Simulation summary

Calculations on Cd7S3SeTe3 in R3m, no. 160 with DFT-PBEsol yield a formation energy per atom of -0.38 eV/atom. With DFT-PBEsol, we obtain for H3GaNF3 in Aem2 (+2.25% biaxial strain in the (010) plane) a me* of 0.54 m_0. Calculations on CuAlOSe in P4/nmm (at 2 GPa) with hybrid DFT (HSE06) yield an electronic DOS in a window of about ±0.2 eV centered on the Fermi energy of 0.103 states/eV per atom. Calculations on TaMoTiC3 in P3m1, no. 156 (under an applied pressure of 4 GPa) with DFT (LDA) yield an electronic DOS in a window of about ±0.2 eV centered on the Fermi energy of 0.399 states/eV per atom. Calculations on AuMgSb in F-43m, no. 216 (-2% (001) biaxial strain) with PET-OMAD-S (machine-learned potential) (remark: without LO-TO splitting) yield a highest optical phonon frequency at Γ of 209 cm^-1. With r2SCAN+rVV10, we obtain for Ga4Cu4La3 in I-43m, no. 217 an electronic DOS in a window of about ±0.4 eV centered on the Fermi energy of 0.439 states/eV per atom. Calculations on MoTiS2Se2 in P3m1, no. 156 (under uniaxial strain of -1.5% in the [11-20] direction) with DFT (LDA) yield an electronic DOS in a window of about ±0.2 eV centered on the Fermi energy of 0.271 states/eV per atom, an energy relative to the unstrained structure of 2.075 meV/atom and a uniaxial stress σ (positive in tension) of -2.394 GPa. Calculations on C10H14O4Pt in P-1, no. 2 (-2.4% (001) biaxial strain) with HSE06+D3 yield a longest Pt–neighbour distance in the first coordination sphere of 1.981 Å and an out-of-plane strain ε⊥ for the (001) orientation of 1.458 %.